{"compound": "CsAgMgTe2", "space_group": "I-4m2", "system": "+3% uniaxial strain along [100], other dimensions held", "method": "r2SCAN meta-GGA", "static dielectric constant": 10.2}